Computed values

* o-hafnia (space group No. 29), Ta at the Hf position, charge -2, spin 1/2, about C1 symmetry, nucleus: Hf with 7 O at 2.05 to 2.44 Å, 3.09 Å from the atom with the most spin: DFT-HSE06 (remark: this charge is never the stable one; the electron may be partly the host's own) Voronoi spin population of the atom 0.070 electrons, s contribution to the site's PAW-sphere spin magnetisation 0.001 electrons, p-orbital spin population in the atom's PAW sphere 0.002 electrons, d-orbital spin population in the atom's PAW sphere 0.044 electrons